First-principles data

| Formula | Symmetry | System | Method | Remark | Result |
|---|---|---|---|---|---|
| rhombohedral CaSiGe | R3m | (11$\bar{2}$0) surface plane, film 7.8 angstroms in thickness | DFT-LDA | - | electronic density of states near the Fermi level (within about 0.2 eV) 0.418 states/eV per atom |
| monoclinic SnSiGe$_4$N$_8$ | C2/m | - | DFT-LDA | - | conduction-band effective mass 0.30 m_0 |
| orthorhombic CaAg | Cmcm | (001) surface plane, film 7.0 angstroms in thickness | MACE-MPA-0 (machine-learned potential) | - | surface energy 0.6 J/m2 |
| monoclinic SrHfZn$_4$Sb$_4$ | P2/m | - | LAK | - | electronic density of states near the Fermi level (within about 0.4 eV) 0.318 states/eV per atom |
| orthorhombic Fe$_2$CoNi | Cmcm | (001) surface plane, film 8.1 angstroms in thickness | GGA-PBEsol | - | surface energy 2.4 J/m2 |
| L12 AuCu$_3$ | Pm$\bar{3}$m | - | SCAN | - | electronic density of states near the Fermi level (within about 0.4 eV) 0.291 states/eV per atom |
| hexagonal AlB$_3$N$_4$ | P$\bar{6}$m2 | - | rVV10 | - | crystallographic density D$_x$ 2.248 g/cm3; average nearest-neighbour interatomic distance 1.567 Å; lattice constant a 2.715 Å; mean separation ⟨d⟩ between boron and its 3 closest neighbors 1.567 Å; mean separation ⟨d⟩ between aluminum and its 3 closest neighbors 1.567 Å |
| tetragonal Li$_2$InAlSe$_4$ | I$\bar{4}$ | substitutional mercury impurity at the aluminum site, on 1 of 4 sublattice sites | GGA-PBEsol | - | energy of substitution 2.9 eV |
| wurtzite magnesium selenide | - | (11$\bar{2}$0) surface plane, film 10.5 angstroms in thickness | r²SCAN+D3(BJ) | - | electron affinity 3.0 eV |
| monoclinic Cu$_2$GaAlO$_4$ | C2/m | neutral interstitial hydrogen atom, (10$\bar{1}$0)-oriented, in-plane biaxial strain of +2.4%, supercell size 32 atoms | GGA-PBEsol | - | maximum change in position of a host atom 0.038 Å |
| SnPtSe$_4$ | - | atomically thin sheet | r²SCAN | - | electron affinity 4.7 eV |
| orthorhombic FeCoB | Fmmm | (110) surface plane, film 5.3 angstroms in thickness | r²SCAN | doubtful: it includes the strain energy of another functional's geometry | surface energy 2.7 J/m2 |